DFT results

r²SCAN gives famatinite-type AlGa3As4 a formation enthalpy of -0.5 eV/atom. HSEsol gives Li2CaMgGa2N4 (Pc) a calculated E_g of 3.4 eV. r²SCAN gives Cu3PSe2S2 (Fmm2, #42) a formation enthalpy of -0.3 eV/atom. r²SCAN gives ScPbO2 (R-3m, #166) a V/N of 16 Å³/atom. r²SCAN gives YAgZnF6 (P3) a formation enthalpy of -3.1 eV/atom. r²SCAN+rVV10 predicts that Sn2Au2La8CsAs5Te2 (R-3m, #166) has a magnetization M of 0.0 Bohr magnetons per atom. derived from a search for surface states (r²SCAN) predicts that BaGa4O7 (P-31c) (remark: may differ on a face or cut of like energy) has a surface-to-bulk band gap ratio (semilocal DFT) of 90 %. r²SCAN predicts that HfSc3N3 (Pm-3m, #221) has a mass per unit volume of 6.45 g/cm3, a formation energy with respect to competing phases of 108 meV atom⁻¹, a crystal binding energy relative to isolated atoms of 6.46 eV/atom and a DOS at E_F of 0.40 per eV per atom. r²SCAN+rVV10 gives NiRhBi4 (P21/c) a magnetization M of 0.0 Bohr magnetons per atom. r²SCAN+rVV10 predicts that Cd7MoAs15Se (P1, #1) has a V/N of 25 Å³/atom. HSE predicts that Al4Tb3PrCa4Te16 (P-1, #2) (remark: 4f levels left out) has a calculated direct band gap of 2.14 eV and a calculated band gap in the presence of spin-orbit coupling of 1.78 eV. r²SCAN predicts that VO2(M1) (P21/c) (no spin) has a formation enthalpy of -2.6 eV/atom. Experimentally, V2O4 (monoclinic distorted rutile, P21/c) has a formation enthalpy of -341.2 kcal/mol, or -2.466 eV/atom (298.15 K). r²SCAN+rVV10 predicts that V19Te16 (Pm, #6) has a mass per unit volume of 6.47 g/cm3, a formation energy with respect to competing phases of 36 meV atom⁻¹, a crystal binding energy relative to isolated atoms of 4.37 eV/atom and a DOS at E_F of 0.14 per eV per atom. r²SCAN gives IrHf2ScGeSi (Cmcm, #63) a modulus of rigidity of 63 GPa and a Young's modulus of 165 GPa. r²SCAN+rVV10 gives LaO (P3m1) a mass per unit volume of 6.29 g/cm3, a crystal binding energy relative to isolated atoms of 6.55 eV/atom and a DOS at E_F of 0.348 per eV per atom. r²SCAN+D4 predicts that GeSi4As (I41/a, #88) has a V/N of 21 Å³/atom. r²SCAN+rVV10 gives Y2Mn3Te3O18 (P321) (remark: the magnetic order is undecided) a magnetization M of 0.1 Bohr magnetons per atom. r²SCAN gives Mg5O4F2 (P-3m1) a mass per unit volume of 3.41 g/cm3, a formation energy with respect to competing phases of 38 meV atom⁻¹ and a crystal binding energy relative to isolated atoms of 5.14 eV/atom. r²SCAN+rVV10 predicts that Mg3K2Cs2F10 (I4/mmm, #139) has a V/N of 15 Å³/atom. r²SCAN+rVV10 predicts that NdKS2 (R-3m, #166) has a formation enthalpy of -2.1 eV/atom. r²SCAN gives UB6O12 (P-1, #2) a magnetization M of 0.0 Bohr magnetons per atom. r²SCAN+rVV10 gives Ag2SiS3 (Cc) a V/N of 20 Å³/atom. r²SCANh predicts that GaAg15BP15N32 (I-4, #82) has a mass per unit volume of 6.28 g/cm3. r²SCAN gives the (001) surface of Ta4ReN3 (Amm2) a surface energy of 2.7 J m⁻². r²SCAN+rVV10 gives CsTi3SnBi4 (P6/mmm) a V/N of 30 Å³/atom. r²SCAN predicts that Ba3Ca3IrGa2 (P-62m) has a magnetization M of 0.0 Bohr magnetons per atom. r²SCAN gives a (110) slab of AlZnMgNaTe4 (Pc, #7) a surface energy of 0.2 J m⁻². r²SCAN gives AlOs2Re2V3 (I4/mmm, #139) a bulk elastic modulus of 292 GPa. r²SCAN gives Hf5Sc2RbN8 (R-3m, #166) (face: (1 0 13)) a Wulff area ratio A_{hkl}/A_total for the dominant form of 72 %, an elongation of the Wulff shape of 1, an ECS sphericity of 0.57 and an area fraction of {1 0 13} facets in the Wulff shape of 28 %. r²SCAN+rVV10 predicts that CsBa2SrCN5F4 (Cmme, #67) has a mass per unit volume of 4.31 g/cm3, a formation energy with respect to competing phases of 27 meV atom⁻¹ and a crystal binding energy relative to isolated atoms of 5.18 eV/atom. r²SCAN gives the neutral Mg vacancy in RhNiMg2As2 (P-4m2, #115) a vacancy-induced change in total magnetic moment of 0.00 μ_B. r²SCAN gives VMgO2 (R-3m, #166) a formation enthalpy of -2.6 eV/atom.